Simulation summary

Within r²SCAN, Nb4TaN5 (space group I4/mmm) is found to have an electronic density of states near the Fermi level (within about 0.2 eV) of 0.459 states/eV per atom.